- AlGa3P4 (P-43m, no. 215), C_i, ordered phase of the alloy: r2SCAN carbon Bader net charge at a total defect charge of +2 -2.03 e, carbon Bader net charge at a total defect charge of +1 -1.77 e, carbon Bader net charge at a total defect charge of 0 -1.88 e, carbon Bader net charge at a total defect charge of -1 -1.83 e
- BiSbTe3 (P2/m, no. 10), C_Bi, ordered phase of the alloy: r²SCAN+rVV10 carbon Bader net charge at a total defect charge of +1 -0.99 e, carbon Bader net charge at a total defect charge of 0 -1.01 e, carbon Bader net charge at a total defect charge of -1 -0.78 e